{"formula": "NaTlGa2Te4", "sg": "No. 97", "xc": "r2SCAN+rVV10 shifted to the HSE06 gap", "calculated absorption threshold measured from the band-gap energy [eV]": 0.18, "lowest photon energy with direct absorption coefficient α_dir ≥ 10 μm⁻¹ [eV]": 2.28, "589 nm absorption coefficient due to k-conserving transitions [per μm]": 4.7, "ideal solar cell efficiency for a 0.5 μm thick absorber with direct absorption only [%]": 23.9}